Computed values

DD-PBE0 on HSE06 geometries gives the Nb-N pair (Nb_Hf–N_i) in monoclinic HfO2 (-1 charge state, S = 1/2, symmetry close to C1) (remark: this charge is never the stable one) a total spin-up minus spin-down population of the Hf atoms of 0.03 electrons, a total spin-up minus spin-down population of the N atoms of 0.02 electrons, a total spin-up minus spin-down population of the Nb atoms of 0.79 electrons and a total spin-up minus spin-down population of the O atoms of 0.15 electrons.